DFT results

Crystal & System & Functional & Remark & Result \\
\hline
H-covered Ge(111) & neutral Sn atom on Ge's site, 1.25 nm² cell & r2SCAN+rVV10 & - & mean length of the Sn atom's bonds to the host (in the top atomic layer) 2.58 Å; mean length of the Sn atom's bonds to the host (in the second atomic layer) 2.58 Å; mean length of the Sn atom's bonds to the host (in the third atomic layer) 2.59 Å; mean length of the Sn atom's bonds to the host (in the fourth atomic layer) 2.58 Å; mean length of the Sn atom's bonds to the host (in the eighth atomic layer) 2.58 Å \\
HBr-mediated In–Sb bond scission in the InSb model cluster InCl$_{2}$(H$_{2}$O)-SbH$_{2}$ in water & 3 additional explicit water molecules, 1 M pre-associated etchant, alternative to the lowest pathway found, incoming group binds to the metal first & LC-ωPBE-D3(BJ)/SMD//B3LYP-D4 & this method missed its lab check; the metal has fewer neighbors than in many solids, so may react far more easily than its film; the metal may hold too few waters; ωB97M-V's barriers on metals are below measured ones & Gibbs energy barrier at 25 °C (largest rise from the reactants or any minimum reached first) 84.5 kJ/mol \\
I2 adsorbed on Si-terminated MnP-type RhSi(011) (axes b < a < c) & - & rev-vdW-DF2 & some starts fell apart, so it may be short-lived & zero-point energy change on adsorption 0.01 eV; net Bader charge on the adsorbate -0.40 e; work function change on adsorption (one adsorbate per 1.58 nm²) 0.68 eV; highest harmonic wavenumber of the adsorbate 123 cm-1 \\
reaction Ru(C6H6)(chd)* → Ru(chd)* + C6H6* on Ru/Si-terminated CsCl-type RuSi(110) & chd: 1,3-cyclohexadiene & harmonic transition-state theory on optB88-vdW//rev-vdW-DF2 & the same calculation in rev-vdW-DF2 missed its lab check on barriers; only an estimate, as no saddle converged & log10 of the forward rate constant in s⁻¹ (200 °C) -9.2; log10 of the forward rate constant in s⁻¹ (300 °C) -5.3; log10 of the forward rate constant in s⁻¹ (400 °C) -2.6; log10 of the backward rate constant in s⁻¹ (300 °C, per site at unit coverages) -17.4; log10 of the reaction probability per collision from the gas (300 °C) -15.2 \\
the aqueous cleavage of the Si-O bond of Si(OH)2F-OSiH3 (a cluster model of SiO2) by H2SO4 & 3 further explicit waters, etchant at 1 mol/L, its parts already together, associative path & r2SCAN-D4/SMD//B3LYP-D4 & this method missed its lab check & Gibbs energy barrier at 25 °C (largest rise from the reactants or any minimum reached first) 67.2 kJ/mol; log10 of the Eyring rate per bond in s⁻¹ (25 °C, 1 mol/L of preassociated etchant) 1.0 \\
interstitial O in a non-crystalline In-Ga-Zn mixed oxide (In:Ga:Zn = 1:3:6 by moles of metal) & at a site where it rests at charge 0 as a peroxide ion, with O bonded to Ga at 2.25 Å, In at 2.27 Å, and O bonded to Ga at 1.92 Å, Zn at 2.03 Å, Zn at 2.27 Å, Fermi level at the conduction band minimum, against ½O2 & r²SCAN & a learned potential made the glass; not checked against measurements, and a related check on crystals missed; a single hole may be bound too weakly; one site in one model & formation energy (charge -1) -0.08 eV \\
OH-terminated amorphous HfO$_{2}$ (6.7 OH nm⁻²) & reaction O-H* + HfCp(NMe2)3 → O-Hf(C5H5)(NMe2)2* + HNMe2 (HfCp(NMe2)3 = (cyclopentadienyl)tris(dimethylamido)hafnium) at a full inhibitor layer of aniline (bound by aniline + OH* → C6H6N* + H2O; 4.2 per nm²), less one molecule per cell,, A = 1.19 nm², P = 10 Pa & transition-state theory on rev-vdW-DF2//r2SCAN+rVV10 & not checked against measurements; a surface atom is drawn up, over an unknown barrier; an unconfirmed saddle; one patch of a glass that a learned potential made; with estimated vibrations & log10 of the net rate per site in s⁻¹, ignoring competing reactions (150 °C) -15.0; log10 of the net rate per site in s⁻¹, ignoring competing reactions (250 °C) -13.1; log10 of the net rate per site in s⁻¹, ignoring competing reactions (350 °C) -11.9 \\
(2×1)-reconstructed Si(100) surface with each dimer atom capped by one H & O atom (in Cl2HMoO; bonded to Mo) of reacted MoO2Cl2 (split into Cl2HMoO (with H from the slab, on Si) and O (on Si)), at a coverage of 0.85/nm² & r2SCAN ΔSCF on r2SCAN+rVV10 geometries & its lab check passed, but had no case like this; other products may be lower; less sure, as electrons probably drifted into a level that the hole pulls down & core-level O 1s binding energy (from the vacuum level of the adsorbate-free surface, calibrated to one measured line) 535.84 eV \\
an isolated pair of neutral H and Lu atoms & lowest electronic state found, classical scattering by the repulsive part of the potential, by centre-of-mass energy & scalar-relativistic CCSD(T) & not checked against measurements & momentum-transfer cross section (at 100 eV) 1.15 Å²; momentum-transfer cross section (at 300 eV) 0.562 Å²; momentum-transfer cross section (at 1000 eV) 0.220 Å²; momentum-transfer cross section (at 3000 eV) 0.0814 Å² \\
an adlayer of Cp on Si-terminated NiSi2(111) & 1.15 nm² cell & rev-vdW-DF2 & not checked against measurements & mean formation energy per adsorbate (0.9 per nm², against CH4(g) and H2(g)) 5.19 eV; mean formation energy per adsorbate (1.7 per nm², against CH4(g) and H2(g)) 5.27 eV; mean formation energy per adsorbate (2.6 per nm², against CH4(g) and H2(g)) 5.41 eV; mean formation energy per adsorbate (3.5 per nm², against CH4(g) and H2(g)) 5.49 eV; mean formation energy per adsorbate (4.3 per nm², against CH4(g) and H2(g)) 5.69 eV; mean formation energy per adsorbate (5.2 per nm², against CH4(g) and H2(g)) 5.79 eV \\
the reaction MoCl5* + Si* → MoCl4* + SiCl* on Si-terminated tetragonal MoSi2(112) & - & harmonic transition-state theory on RPBE//rev-vdW-DF2 & the surface itself rearranges; a lower path, on which other bonds change too, may exist; further bonds break past the saddle & log10 of the forward rate constant in s⁻¹ (200 °C, per site at unit coverages) 5.4; log10 of the forward rate constant in s⁻¹ (300 °C, per site at unit coverages) 6.8; log10 of the forward rate constant in s⁻¹ (400 °C, per site at unit coverages) 7.7; log10 of the backward rate constant in s⁻¹ (300 °C, per site at unit coverages) 5.1 \\
dissociation of gaseous SiH$_{3}$(SH) into SiH$_{3}$ and SH & - & CCSD(T)//ωB97X-D3(BJ) & not checked against measurements & bond dissociation energy at 0 K 3.69 eV \\
decomposition of the AlF adsorbate to Al and F adatoms on molybdenum (321) & - & optB88-vdW//rev-vdW-DF2 & the same calculation in rev-vdW-DF2 missed its lab check & activation barrier from the adsorbed reactant 0.44 eV; energy of the transition state relative to the gas-phase reactant -2.52 eV \\
regular Al-O bond near the a-Al$_{2}$O$_{3}$/a-InGa$_{3}$Zn$_{2}$O$_{8}$ interface & 1.9 Å into the amorphous Al2O3 from interface 1, total charge 0, reaction: Al-O + H2 → Al-H + H-O & RPBE & one path at one site in one model; the bonds that change differ from those named; the end is hardly a minimum; not checked against measurements & energy of the final state relative to the neutral site alone and H2 in the gas 2.97 eV \\
amorphous SiO2 with 4.1 OH per nm² & intact adsorbed Zr(NEtMe)4, coverage 0.69 per nm² & r2SCAN on r2SCAN+rVV10 geometries & one small patch, and a learned potential made the glass; the surface is metastable, as it has a lower form; at best metastable, as a reacted form is lower & shift of the vacuum level by the adsorbate (relative to the adsorbate-free surface) -0.90 eV \\
a-In-Ga-O (cation ratio In:Ga = 2:1) & O atom (of a hydroxyl; neighbours Ga at 1.91 Å (which has 5 O), Ga at 2.08 Å (5 O), In at 2.52 Å (6 O); H at 0.978 Å; 0.98 Å from the defect) at interstitial H (charge +1; as a hydroxyl; nearest metals Ga at 2.4 Å, In at 2.4 Å, Ga at 2.6 Å, Ga at 2.6 Å and In at 2.8 Å) & LAK ΔSCF on r2SCAN geometries & a learned potential made the glass; includes a lasting rearrangement of the glass; without the cell's charged background, about 0.2 eV higher per unit of positive charge & core-level O 1s binding-energy shift (relative to its element's mean in the defect-free film) 1.94 eV \\